First-principles data

compound; symmetry; case; theory; remark; result; experiment
orthorhombic ordered YSn0.5Ge0.5; Amm2; periodic 1/1 multilayer; LAK; -; computed band gap 0.00 eV; -
Cr6CoRh; P-4m2; 2 + 2 superlattice; MACE-MPA-0 (machine-learned potential); -; average volume per atom 12.0 Å³/atom; -
tetragonal dizirconium silicide; P4/nmm; -; DFT (PBEsol); -; "near-Fermi-level density of states (DOS, window half-width ≈ 0.4 eV) 0.687 states/eV per atom; G_Hill 66.90 GPa; E_VRH 171.0 GPa; C11 174.9 GPa; C12 119.9 GPa; C13 70.46 GPa"; -
monoclinic PdAgAuSe; C2/m; periodic 2/2 multilayer; PET-OMAD-S (machine-learned potential); -; formation energy -0.04 eV per atom; -
RbZnAs; P63/mmc; -; DFT (PBEsol); -; "C44 14.85 GPa; highest Γ-point phonon frequency of the simulation cell 236.1 cm⁻¹; Poisson's ratio (Voigt–Reuss–Hill average) 0.219; isotropic aggregate VP 3.812 km s⁻¹; polycrystalline transverse sound velocity 2.287 km s⁻¹; Debye temperature from elastic constants 248.7 K"; -
orthorhombic ordered K0.5Na0.5NbO3; Pmma; periodic 2/2 multilayer; SevenNet-0 (machine-learned potential); -; formation energy -2.45 eV per atom; -
orthorhombic BaPdAgBiSb; Pma2; periodic 2/2 multilayer; PET-MAD-S 1.6 (machine-learned potential); -; "G_Hill 22.51 GPa; E_VRH 60.07 GPa; Poisson's ratio (Voigt–Reuss–Hill average) 0.334; isotropic aggregate VP 3.264 km s⁻¹; polycrystalline transverse sound velocity 1.629 km s⁻¹; Debye temperature from elastic constants 182.0 K"; -
AlB2-type lutetium diboride; -; -; SevenNet-0 (machine-learned potential); -; bulk elastic modulus 162 GPa; -
hexagonal NbIr3; P63/mmc; -; DFT (PBEsol); -; formation energy -0.64 eV per atom; -
rhombohedral LiSmSe2; R-3m; -; MVS; -; "near-Fermi-level density of states (DOS, window half-width ≈ 0.4 eV) 0.829 states/eV per atom; spin polarization around the Fermi energy 87.41 %; largest atomic spin magnetic moment 5.033 μB"; -
HfZrNi2Au2Si4; P-4m2; 1 + 1 superlattice; DFT (PBEsol); -; formation energy -0.56 eV per atom; -
hexagonal ordered Hf0.5Zr0.5B2; P6/mmm; periodic 1/1 multilayer; RPA@r2SCAN; -; formation energy -1.05 eV per atom; -
rhombohedral Au2NiRhO4; R-3m; periodic 2/2 multilayer; DFT (PBEsol); -; "near-Fermi-level density of states (DOS, window half-width ≈ 0.4 eV) 0.371 states/eV per atom; spin polarization around the Fermi energy 33.56 %; largest atomic spin magnetic moment 0.709 μB"; -
NaLiSc2S4; P3m1; 2 + 2 superlattice; mBJ; -; conduction-band effective mass 1.01 m_e; -
2H-tungsten telluride; -; -; DFT-LDA; doubtful: it includes the strain energy of another functional's geometry; formation energy -0.10 eV per atom; WTe2 (Pmn21): formation enthalpy = -38 kJ/mol, or -0.131 eV/atom (single crystal, 298.15 K, fluorine combustion calorimetry)
CsAg2IBrCl; Amm2; 1 + 1 superlattice; r2SCAN meta-GGA; -; average distance between I and its 2 nearest neighbours 2.763 Å; -
orthorhombic LaCoInGaBi; Pmmm; periodic 1/1 multilayer; DFT (PBEsol); -; bulk elastic modulus 74 GPa; -
Na2ZnFeF6; Amm2; 2 + 2 superlattice; MACE-MPA-0 (machine-learned potential); -; "G_Hill 21.99 GPa; E_VRH 58.20 GPa; Poisson's ratio (Voigt–Reuss–Hill average) 0.323; isotropic aggregate VP 4.745 km s⁻¹; polycrystalline transverse sound velocity 2.425 km s⁻¹; Debye temperature from elastic constants 348.6 K"; -
monoclinic ordered TiPdSi0.5Ge0.5; P21/m; periodic 2/2 multilayer; optB88-vdW; -; computed band gap 0.00 eV; -
orthorhombic ordered YCo2Si0.5Ge0.5; Amm2; periodic 1/1 multilayer; r2SCAN meta-GGA; -; "near-Fermi-level density of states (DOS, window half-width ≈ 0.4 eV) 0.561 states/eV per atom; spin polarization around the Fermi energy -18.10 %; largest atomic spin magnetic moment 1.349 μB"; -
monoclinic ordered Sc2MnFeSi1.5Ge0.5; Pm; periodic 2/2 multilayer; PET-OMat-S (machine-learned potential); -; average volume per atom 15.6 Å³/atom; -
Mg2ZnAs2; P3m1; -; WC; -; formation energy -0.48 eV per atom; -
Nb2CoIrNi8; Pmn21; 2 + 2 superlattice; PET-OMat-S (machine-learned potential); -; bulk elastic modulus 221 GPa; -
MgSnSi2O6; -; 2D form; r2SCAN meta-GGA; -; computed lowest direct bandgap 4.478 eV; -